First-principles data

1. rhombohedral Ru₂CoNi₂Al₃ (112̄0) surface [R3m, rhombohedral], 8.2 Å film: BLYP density of states within about 0.2 eV of the Fermi energy 0.899 states/eV per atom, DOS spin polarization near E_F -38.95 %, highest spin moment of any atom 1.816 Bohr magnetons
2. triclinic Y₃RhSi₃ [P1̄, triclinic], Bi_Si defect (next to 1 Rh, 1 Si and 7 Y), 1 in 12: MACE-MPA-0 (machine-learned potential) ΔE_sub 0.80 eV
3. tetragonal K₄Mg₄As₂BiSb [I4mm, tetragonal]: DFT-LDA average electron effective mass 0.12 m_e
4. hexagonal MgIn₂P₂ [P6₃/mmc, hexagonal]: DFT-LDA density of states within about 0.2 eV of the Fermi energy 0.071 states/eV per atom